AgVSe2 (space group Cm) / r2SCAN+rVV10 / largest atomic magnetic moment: 1.91 μ_B / saturation magnetization: 0.28 T / magnitude of the spin polarisation P at the Fermi energy: 94 % / E(lowest non-FM order) − E(FM): 10 meV per magnetic atom